Q: What does PBEsol ΔSCF on r2SCAN+rVV10 geometries give for an O atom (bonded to C and Sn; accepting an H bond from O; one of 4 alike) of intact adsorbed Sn(OMe)4 on OH-terminated α-cristobalite SiO2(101) bearing 4.9 single Si–OH groups per square nanometer (coverage 0.61 per nm²) (remark: its lab check passed, but had no case like this)?
A: The O 1s XPS peak position on a binding-energy scale zeroed at the adsorbate-free surface's vacuum level and calibrated with one measured line is 537.03 eV and the EB(O 1s) − EB(substrate O 1s) is -0.91 eV.

Q: What does PBEsol ΔSCF on r2SCAN+rVV10 geometries give for a surface O atom (bonded to H and Al, and to Ga of the adsorbate; 0.6 Å below the adsorbate-free surface's top heavy atom) beside intact adsorbed GaEt3 on amorphous Al2O3 bearing 7.2 OH groups per square nanometer (coverage 0.90 per nm²) (remark: its lab check passed, but had no case like this; one small patch, and a learned potential made the glass; the surface is metastable, as it has a lower form)?
A: The O 1s XPS peak position on a binding-energy scale zeroed at the adsorbate-free surface's vacuum level and calibrated with one measured line is 536.96 eV and the EB(O 1s) − EB(substrate O 1s) is 0.92 eV.